Computed values

When monoclinic In<sub>4</sub>Al<sub>4</sub>N<sub>2</sub>As<sub>5</sub>P [Cm] is calculated with AM05, the density of states within about 0.4 eV of the Fermi level is 0.157 states/eV per atom. When the (11-20) surface of BaSc2S3 [P-3m1] (9.5 Å film) is calculated with optB88-vdW, the surface energy is 0.93 J/m². When L12 PdCu<sub>3</sub> is calculated with HISS, the density of states within about 0.4 eV of the Fermi level is 0.228 states/eV per atom. When a neutral O interstitial in Ti3PtSe6 [R-3] (30-atom cell, from the pure elements) is calculated with HSE06 (remark: doubtful: it includes the strain energy of another functional's geometry), the formation energy is -0.99 eV.